Calculations on Co1 O6 Sr2 Zr1 (Fm-3m) with r2SCAN+U yield an O-site V<sub>zz</sub> of 8.48 ×10²¹ V/m², an O quadrupolar asymmetry parameter η<sub>Q</sub> of 0.16, an absolute value of eQV_zz/h at the oxygen nucleus of 5.25 MHz and a highest pure quadrupole resonance frequency of oxygen of 1.57 MHz. With r2SCAN+rVV10 shifted to the HSE06 gap, we obtain for Cl6 Cs1 K3 Rb2 (C2/m) a long-wavelength index of refraction of 1.55, an ε<sub>inf</sub> of 2.41, a real part of the complex refractive index at 589 nm of 1.57, a static electronic birefringence of 0.001, a 589 nm birefringence of 0.002 and an Abbe value of 50.